crystal	symmetry	system	functional	hole eff. mass (directional harmonic avg.) [m_0]
ordered Ge$_{0.25}$Si$_{0.75}$	Cm	[001] axis strained uniaxially by -2%	RPBE	0.269